Calculated properties

Compound & Case & Method & Remark & Result \\
\hline
amorphous In-Ga mixed oxide with a molar In-to-Ga ratio of 3:1 & O atom (bonded to 2 In and 1 Ga; 3.89 Å from the defect) at interstitial H (charge -1; as a hydroxyl; nearest metals In at 2.4 Å, Ga at 2.6 Å, In at 2.6 Å, In at 2.7 Å and In at 2.8 Å) & r²SCAN & such values missed their lab check; a learned potential made the glass; it may ionize in a larger cell; metals trap two of the electrons, and in HSE06 such forms are almost never as stable as charge +1 & ¹⁷O QCC (C_Q) 3.73 MHz; electric field gradient asymmetry parameter 0.54 \\
amorphous Ga-Zn oxide (Ga:Zn = 1:5) & O atom (bonded to 1 Ga and 3 Zn; 2.77 Å from the defect) at an O vacancy (charge 0; the missing O was bonded to 5 Zn; nearest metals Zn at 1.9 Å, Zn at 2.0 Å, Zn at 2.1 Å, Zn at 2.4 Å and Zn at 2.6 Å) & LAK on r2SCAN geometries & such values missed their lab check; a learned potential made the glass & ¹⁷O QCC (C_Q) -3.29 MHz \\
amorphous Ga-Zn oxide (Ga:Zn = 5:1) & O atom (bonded to 3 Ga; 2.48 Å from the defect) at an O vacancy holding two H (charge 0; as two H on metals; the missing O was bonded to 3 Ga; nearest metals Ga at 1.7 Å, Ga at 1.9 Å, Ga at 2.0 Å, Ga at 3.2 Å and Zn at 3.2 Å) & r²SCAN & such values missed their lab check; a learned potential made the glass; includes a lasting rearrangement of the glass & ¹⁷O QCC (C_Q) 5.13 MHz; electric field gradient asymmetry parameter 0.28 \\
a-InGaZnO (In:Ga:Zn = 2:3:1) & O atom (bonded to 2 In and 1 Ga at 1.85 to 2.14 Å), melt-quench model no. 4, without defects & LAK on r2SCAN geometries & such values missed their lab check; a learned potential made the glass & ¹⁷O QCC (C_Q) 4.43 MHz \\
a-InGaZnO (In:Ga:Zn = 3:1:1) & O atom (bonded to 2 In and 2 Ga; 2.89 Å from the defect) at interstitial H (charge -1; as H on metal; nearest metals In at 1.8 Å, In at 2.2 Å, In at 2.8 Å, Ga at 3.6 Å and In at 3.6 Å) & HSE06 on r2SCAN geometries & such values missed their lab check; a learned potential made the glass; the structure isn't a minimum in HSE06; usually not the lowest form at this charge; includes a lasting rearrangement of the glass & ¹⁷O QCC (C_Q) 1.80 MHz \\
amorphous In2O3 & O atom (bonded to 3 In at 2.07 to 2.11 Å) (the lower in coupling of 2 such), defect-free, quenched sample 7 & r2SCAN with semicore states & such values missed their lab check; a learned potential made the glass & ¹⁷O QCC (C_Q) 4.75 MHz \\
a-InGaZnO (In:Ga:Zn = 2:1:3) & O atom (bonded to 4 Zn at 1.90 to 2.10 Å), melt-quench model no. 4, without defects & r2SCAN with semicore states & such values missed their lab check; a learned potential made the glass & ¹⁷O QCC (C_Q) 4.20 MHz \\
amorphous Ga-Zn mixed oxide with a molar Ga-to-Zn ratio of 1:1 & O atom (bonded to 2 Ga and 2 Zn; to 1 Ga and 3 Zn without the defect; 3.33 Å from the defect) at interstitial H (charge +1; as a hydroxyl; nearest metals Zn at 2.5 Å, Ga at 2.5 Å, Ga at 2.5 Å, Ga at 2.6 Å and Zn at 2.8 Å) & HSE06 on r2SCAN geometries & such values missed their lab check; a learned potential made the glass; includes a lasting rearrangement of the glass & ¹⁷O QCC (C_Q) 3.05 MHz \\
amorphous In-Zn mixed oxide with a molar In-to-Zn ratio of 2:1 & O atom (bonded to 2 In and 1 Zn; 3.48 Å from the defect) at an O vacancy (charge 0; the missing O was bonded to 3 In and 1 Zn; nearest metals In at 1.6 Å, In at 2.1 Å, In at 2.4 Å, Zn at 2.7 Å and In at 3.7 Å) & HSE06 on r2SCAN geometries & such values missed their lab check; a learned potential made the glass; it may ionize in a larger cell & ¹⁷O QCC (C_Q) 4.76 MHz \\
InGaZnO$_{4}$ in a low-density amorphous state at 5.53 g/cm³ & O atom (bonded to 3 In; 2.94 Å from the defect) at an O vacancy holding two H (charge 0; as two H on metals; the missing O was bonded to 3 In and 1 Ga; nearest metals Ga at 1.9 Å, In at 2.3 Å, In at 2.4 Å, In at 2.8 Å and Zn at 3.3 Å) & LAK on r2SCAN geometries & such values missed their lab check; a learned potential made the glass; includes a lasting rearrangement of the glass & ¹⁷O QCC (C_Q) 5.11 MHz \\
amorphous In-Ga mixed oxide with a molar In-to-Ga ratio of 1:2 & O atom (bonded to 1 In and 2 Ga; 3.40 Å from the defect) at an O vacancy (charge +2; the missing O was bonded to 1 In and 2 Ga; nearest metals Ga at 2.0 Å, Ga at 2.1 Å, In at 2.2 Å, Ga at 3.3 Å and Ga at 3.5 Å) & HSE06 on r2SCAN geometries & such values missed their lab check; a learned potential made the glass & ¹⁷O QCC (C_Q) 5.96 MHz \\
amorphous In-Zn mixed oxide with a molar In-to-Zn ratio of 1:5 & O atom (bonded to 2 In and 1 Zn; 3.63 Å from the defect) at an O vacancy holding one H (charge +1; as H on metal; the missing O was bonded to 1 In and 3 Zn; nearest metals Zn at 2.0 Å, Zn at 2.2 Å, In at 2.6 Å, Zn at 2.7 Å and Zn at 3.2 Å) & r²SCAN & such values missed their lab check; a learned potential made the glass & ¹⁷O QCC (C_Q) 5.75 MHz; electric field gradient asymmetry parameter 0.19 \\